CuS3O9 (space group Cc) | r²SCAN | net spin moment 0.00 μB/atom
LaZnGa2 (space group Cmcm) | r²SCAN | calculated band gap 0.00 eV
Y8AsP3Te4 (space group R-3m) | r²SCAN+rVV10 | principal EFG component V_zz at the As site 0.61 ×10²¹ V/m² | η of the EFG at As 0.00 | magnitude of e²qQ/h at the As site 4.57 MHz | highest pure quadrupole resonance frequency of arsenic 2.28 MHz | principal EFG component V_zz at the P site 0.29 ×10²¹ V/m² | η of the EFG at P 0.50
CsK2CrF6 (space group P21/c) | r²SCAN+U | principal EFG component V_zz at the Cs site -12.9 ×10²¹ V/m² | η of the EFG at Cs 0.72 | magnitude of e²qQ/h at the Cs site 1.07 MHz | highest pure quadrupole resonance frequency of cesium 0.216 MHz | principal EFG component V_zz at the K site 1.89 ×10²¹ V/m² | η of the EFG at K 0.86